wurtzite GaN (P63mc), F on N's site next to Fe on Ga's site, charge +2, spin 5/2, about Cs symmetry, nucleus: Ga with 4 N at 1.94 to 1.95 Å, 3.23 Å from the atom with the most spin by PBEsol on HSE06 geometries → nuclear quadrupole coupling constant (NQCC) of gallium-69 -6.30 MHz, ∫(ρ↑ − ρ↓) dV over the atom's Voronoi cell 0.019 electrons